KPrP4O12 [C2/c]
functional: r²SCAN
elastic constant C11: 76.7 GPa
elastic constant C12: 0.1 GPa
elastic constant C13: 11.5 GPa
elastic constant C22: 52.7 GPa
elastic constant C23: 21.2 GPa
elastic constant C33: 83.6 GPa

PdPtSn4 [P4/mmm]
functional: r²SCAN
elastic constant C11: 134 GPa
elastic constant C12: 83.0 GPa
elastic constant C13: 79.2 GPa
elastic constant C33: 137 GPa
elastic constant C44: 25.6 GPa
elastic constant C66: 28.5 GPa

MgAg2In [P4/mmm]
functional: r²SCAN
elastic constant C11: 76.9 GPa
elastic constant C12: 62.6 GPa
elastic constant C13: 69.7 GPa
elastic constant C33: 96.5 GPa
elastic constant C44: 39.6 GPa
elastic constant C66: 29.2 GPa

Pd2Sn4Sb [R-3m]
functional: r²SCAN
elastic constant C11: 104 GPa
elastic constant C12: 62.6 GPa
elastic constant C13: 66.9 GPa
elastic constant C33: 99.8 GPa
elastic constant C44: 15.3 GPa
elastic constant C14: -3.3 GPa

SrY2Si3O10 [P-1]
functional: r²SCAN
elastic constant C44: 41.5 GPa
elastic constant C55: 36.7 GPa
elastic constant C66: 33.5 GPa
elastic constant C14: -0.4 GPa
elastic constant C15: 8.1 GPa
elastic constant C16: -12.1 GPa

Ti4AuIn [Cmmm]
functional: r²SCAN
elastic constant C44: 77.6 GPa
elastic constant C55: 94.4 GPa
elastic constant C66: 77.4 GPa

Ca4Ag3Au [P4/mmm]
functional: r²SCAN
elastic constant C11: 61.2 GPa
elastic constant C12: 35.3 GPa
elastic constant C13: 34.4 GPa
elastic constant C33: 61.1 GPa
elastic constant C44: 19.2 GPa
elastic constant C66: 18.9 GPa

CaW2O6 [C2/m]
functional: r²SCAN+U
elastic constant C44: 38.2 GPa
elastic constant C55: 47.2 GPa
elastic constant C66: 68.5 GPa
elastic constant C15: -14.9 GPa
elastic constant C25: 5.6 GPa
elastic constant C35: -0.1 GPa

CsInSe2 [C2/c]
functional: r²SCAN+rVV10
elastic constant C44: 7.7 GPa
elastic constant C55: 7.7 GPa
elastic constant C66: 19.0 GPa
elastic constant C15: 0.1 GPa
elastic constant C25: 0.1 GPa
elastic constant C35: 0.1 GPa

YAlSi [P-6m2]
functional: r²SCAN
elastic constant C11: 202 GPa
elastic constant C12: 77.0 GPa
elastic constant C13: 42.7 GPa
elastic constant C33: 117 GPa
elastic constant C44: 70.3 GPa

La8BiSb5 [I-4]
functional: r²SCAN+rVV10
elastic constant C16: 0.5 GPa

FeB2O4 [P-1]
functional: r²SCAN+U
elastic constant C45: 8.9 GPa
elastic constant C46: 1.8 GPa
elastic constant C56: -37.9 GPa